First-principles data

When CoCu2 in P-3m1 is calculated with HSE06 (remark: doubtful: it includes the strain energy of another functional's geometry), the formation energy is 0.05 eV/atom.
When NdCo2Cd in Pmma is calculated with PBEsol+SOC (remark: 4f moments left out), the net magnetic moment is 0.58 μB/atom.